First-principles data

Cr2MgTe4 (I41/amd, No. 141) by PBEsol+DMFT => largest local d moment surviving at long times in the paramagnet 3.354 μ_B, maximum equal-time d-shell moment 3.553 μ_B
ZnMnF4 (Pnc2, No. 30), neutral Zn-on-Mn antisite defect, calculated in a cell of 24 atoms by PBEsol+DMFT (remark: not the ground state) => largest local d moment surviving at long times in the paramagnet 4.923 μ_B, maximum equal-time d-shell moment 4.931 μ_B
Ga2NiCo2IrFe2 (P-4m2, No. 115) by PBEsol+DMFT => largest local d moment surviving at long times in the paramagnet 2.480 μ_B, maximum equal-time d-shell moment 2.713 μ_B
Al3CoRhIr (P4mm, No. 99), (110) slab, 8.3 Å thick layer by PBEsol+DMFT => largest local d moment surviving at long times in the paramagnet 0.387 μ_B, maximum equal-time d-shell moment 1.427 μ_B, quasiparticle mass enhancement factor m*/mb 1.360